DFT results

Crystal  System  Functional  Remark  ¹⁷O C_Q [MHz]  Quadrupolar asymmetry parameter η_Q
non-crystalline InGaZnO₄ formed by cooling at 270 kelvin per picosecond  O atom (bonded to 1 In, 1 Ga and 1 Zn; 3.44 Å from the defect) at an O vacancy (charge +2; the missing O was bonded to 3 In and 1 Zn; nearest metals In at 1.8 Å, Zn at 2.2 Å, In at 2.4 Å, In at 2.6 Å and Zn at 3.3 Å)  r2SCAN  such values missed their lab check; a learned potential made the glass; includes a lasting rearrangement of the glass  5.16  0.73
amorphous multicomponent oxide with In, Ga and Zn cations in a mole ratio of 1:3:2  O atom (bonded to 1 In and 2 Ga; 2.44 Å from the defect) at an O vacancy holding one H (charge -1; as H on metal; the missing O was bonded to 1 In and 3 Ga; nearest metals Ga at 1.8 Å, Ga at 2.2 Å, In at 2.2 Å, Ga at 2.4 Å and Ga at 3.0 Å)  r2SCAN  such values missed their lab check; a learned potential made the glass; metals trap two of the electrons, and in HSE06 such forms are almost never as stable as charge +1; includes a lasting rearrangement of the glass  5.45  0.69
amorphous multicomponent oxide with In, Ga and Zn cations in a mole ratio of 2:1:1  O atom (bonded to 4 In; 3.78 Å from the defect) at an O vacancy (charge +2; the missing O was bonded to 1 In and 2 Ga; nearest metals Ga at 2.3 Å, In at 2.5 Å, Ga at 2.6 Å, In at 3.1 Å and In at 3.6 Å)  r2SCAN  such values missed their lab check; a learned potential made the glass  2.69  0.32
amorphous multicomponent oxide with In, Ga and Zn cations in a mole ratio of 5:1:3  O atom (bonded to 1 In, 1 Ga and 1 Zn at 1.85 to 2.10 Å), quenched, defect-free, sample ID 4  r2SCAN  such values missed their lab check; a learned potential made the glass  4.65  0.74